DFT results

| compound | symmetry | case | functional | remark | result |
|---|---|---|---|---|---|
| monoclinic ZrO2 | P21/c | interstitial O, in its lowest form at each charge | DD-r2SCAN | not checked against measurements | relaxation volume ΔV_rel of the 0 charge state 3.4 Å^3; biaxial strain coefficient of the formation energy, (001) plane, tensile strain positive, charge state q = 0 -31 meV/%; ∂E_form/∂ε for [100] uniaxial loading with free lateral relaxation, tensile strain positive, charge 0 -6 meV/% |
| cubic yttrium oxide | - | yttrium-site manganese, ground-state configuration in each charge state | HSE06 hybrid DFT | not checked against measurements | relaxation volume ΔV_rel of the 0 charge state -10.8 Å^3 |
| magnesium oxide | - | magnesium-site manganese, ground-state configuration in each charge state | DD-r2SCAN | not checked against measurements | charge-state +2 relaxation volume, Fermi level pinned to the valence band edge 0.2 Å^3; ΔV_rel (q = +2, EF = EC) 20.9 Å^3 |
| α-quartz silica | P3221 | silicon-site boron complexed with the hydrogen interstitial, ground-state configuration in each charge state | DD-r2SCAN | not checked against measurements | charge-state +1 relaxation volume, Fermi level pinned to the valence band edge -14.2 Å^3; ΔV_rel (q = +1, EF = EC) 6.5 Å^3 |
| rutile SnO2 | P42/mnm | N on O's site next to N on O's site, in its lowest form at each charge | HSE06 hybrid DFT | not checked against measurements | relaxation volume ΔV_rel of the 0 charge state 6.0 Å^3 |
| β-gallium oxide | - | gallium-site platinum, ground-state configuration in each charge state | DD-r2SCAN | not checked against measurements | charge-state +1 relaxation volume, Fermi level pinned to the valence band edge 2.7 Å^3; ΔV_rel (q = +1, EF = EC) 9.9 Å^3; biaxial strain coefficient of the formation energy ((001) plane, tensile strain positive) in charge state +1, Fermi energy at the valence-band maximum -44 meV/%; ∂E_form/∂ε for [100] uniaxial loading with free lateral relaxation, tensile strain positive, charge +1, Fermi energy at the VBM 1 meV/% |
| wurtzite ZnO | P63mc | Ga on Zn's site next to a vacancy of Zn, in the lowest form on its migration path | HSE06 hybrid DFT | a rival form or path lies close; not checked against measurements | charge-state -1 relaxation volume, Fermi level pinned to the valence band edge 0.5 Å^3; ΔV_rel (q = -1, EF = EC) -2.1 Å^3 |
| TiSi2 | Fddd | Pd on Ti's site, with a the shortest axis and c the longest | r2SCAN meta-GGA | - | relaxation volume in a 192-site supercell -0.7 Å^3; minimum interatomic distance between the defect atom and Si 2.57 Å; QTAIM charge of the Pd defect atom -0.63 e |
| nickel monoaluminide | Pm-3m | interstitial argon diffusion, highest saddle point for 3D diffusion, Ar coordinated by 2 Ni and 3 Al, host Al displaced from lattice sites | r2SCAN meta-GGA | rough, from a coarse k-mesh | relaxation volume 29.7 Å^3 |
| copper | - | single vacancy | r2SCAN meta-GGA | the same calculation in PBEsol missed its lab check | relaxation volume -3.9 Å^3; strain derivative of the formation energy under tensile biaxial strain in the (111) plane 50 meV/%; strain coefficient of the formation energy for uniaxial stress along [100], tension positive 7 meV/% |
| AlAu | P21/m | interstitial gold, interstitial void site, not a split interstitial, lowest-energy configuration found, cell setting with β = 92° | r2SCAN meta-GGA | - | relaxation volume in a 96-site supercell 21.7 Å^3; Bader charge of the Au interstitial -1.66 e |
| wurtzite AlN | P63mc | vacancy of Al, in its lowest form at each charge | HSE06 hybrid DFT | not checked against measurements | charge-state -1 relaxation volume, Fermi level pinned to the valence band edge 4.0 Å^3; ΔV_rel (q = -1, EF = EC) -3.0 Å^3; biaxial strain coefficient of the formation energy ((001) plane, tensile strain positive) in charge state -1, Fermi energy at the valence-band maximum -218 meV/%; strain derivative of the defect formation energy for uniaxial stress along [100] (tensile strain positive), charge state -1, EF at the VBM, minimum over defect orientations -100 meV/%; maximum strain derivative of the defect formation energy over orientations, uniaxial tension along [100], charge state -1, Fermi level at the VBM -66 meV/% |
| silicon | - | zirconium interstitial, most stable configuration on the diffusion path | r2SCAN meta-GGA | this method missed its lab check | charge-state +1 relaxation volume, Fermi level pinned to the valence band edge 16.2 Å^3; ΔV_rel (q = +1, EF = EC) 13.4 Å^3 |
| Os | P63/mmc | interstitial O, most stable site, O next to 4 Os | r2SCAN meta-GGA | rough, from a coarse k-mesh | relaxation volume 11.2 Å^3 |
| IGZO | P2/m | zinc-site lithium complexed with oxygen-site nitrogen, cation-ordered phase, lowest-total-energy configuration at each defect charge | r2SCAN meta-GGA | the pair may not be bound; not checked against measurements | charge-state -2 relaxation volume, Fermi level pinned to the valence band edge -2.9 Å^3; ΔV_rel (q = -2, EF = EC) -9.3 Å^3; biaxial strain coefficient of the formation energy ((001) plane, tensile strain positive) in charge state -2, Fermi energy at the valence-band maximum -125 meV/%; ∂E_form/∂ε for [100] uniaxial loading with free lateral relaxation, tensile strain positive, charge -2, Fermi energy at the VBM -18 meV/% |
| hafnium oxide | Pca21 | zirconium interstitial, most stable configuration on the diffusion path | HSE06 hybrid DFT | depends on the cell's size; a rival form or path lies close; not checked against measurements | charge-state +4 relaxation volume, Fermi level pinned to the valence band edge 31.3 Å^3; ΔV_rel (q = +4, EF = EC) 36.9 Å^3 |
| bixbyite indium oxide | - | indium-site technetium, ground-state configuration in each charge state | r2SCAN meta-GGA | not checked against measurements | charge-state +3 relaxation volume, Fermi level pinned to the valence band edge 1.3 Å^3; ΔV_rel (q = +3, EF = EC) 17.5 Å^3 |
| fcc Ir | Fm-3m | interstitial C, in the lowest form on its migration path | GGA-PBEsol | this method missed its lab check | relaxation volume 8.0 Å^3 |
| beta-silicon carbide | - | interstitial silicon, ground-state configuration in each charge state | HSE06 hybrid DFT | the spin is unsure; not checked against measurements | charge-state +2 relaxation volume, Fermi level pinned to the valence band edge 8.2 Å^3; ΔV_rel (q = +2, EF = EC) 7.4 Å^3; biaxial strain coefficient of the formation energy ((001) plane, tensile strain positive) in charge state +2, Fermi energy at the valence-band maximum -157 meV/%; strain derivative of the defect formation energy for uniaxial stress along [110] (tensile strain positive), charge state +2, EF at the VBM, minimum over defect orientations -89 meV/%; maximum strain derivative of the defect formation energy over orientations, uniaxial tension along [110], charge state +2, Fermi level at the VBM -77 meV/% |
| fluorite-type CoSi2 | Fm-3m | S on Co's site | RPBE | not checked against measurements | relaxation volume 9.6 Å^3; strain derivative of the formation energy under tensile biaxial strain in the (001) plane -77 meV/%; strain coefficient of the formation energy for uniaxial stress along [100], tension positive -24 meV/% |
| beta-silicon nitride | P63/m | silicon-site antimony, ground-state configuration in each charge state | DD-r2SCAN | not checked against measurements | charge-state +1 relaxation volume, Fermi level pinned to the valence band edge 9.5 Å^3; ΔV_rel (q = +1, EF = EC) 11.8 Å^3; biaxial strain coefficient of the formation energy ((001) plane, tensile strain positive) in charge state +1, Fermi energy at the valence-band maximum -249 meV/%; strain derivative of the defect formation energy for uniaxial stress along [100] (tensile strain positive), charge state +1, EF at the VBM, minimum over defect orientations -85 meV/%; maximum strain derivative of the defect formation energy over orientations, uniaxial tension along [100], charge state +1, Fermi level at the VBM -63 meV/% |
| ZrSiO4 | I41/amd | La on Zr's site, in its lowest form at each charge | DD-r2SCAN | not checked against measurements | charge-state +1 relaxation volume, Fermi level pinned to the valence band edge 19.2 Å^3; ΔV_rel (q = +1, EF = EC) 23.5 Å^3 |
| indium phosphide | - | indium-site lithium, ground-state configuration in each charge state | DD-r2SCAN | - | charge-state -2 relaxation volume, Fermi level pinned to the valence band edge -7.9 Å^3; ΔV_rel (q = -2, EF = EC) -36.0 Å^3; biaxial strain coefficient of the formation energy ((001) plane, tensile strain positive) in charge state -2, Fermi energy at the valence-band maximum 32 meV/%; ∂E_form/∂ε for [110] uniaxial loading with free lateral relaxation, tensile strain positive, charge -2, Fermi energy at the VBM 16 meV/% |
| Ni | Fm-3m | Sc on Ni's site | GGA-PBEsol | the same calculation in RPBE missed its lab check | relaxation volume 6.9 Å^3; strain derivative of the formation energy under tensile biaxial strain in the (111) plane -138 meV/%; strain coefficient of the formation energy for uniaxial stress along [100], tension positive -27 meV/% |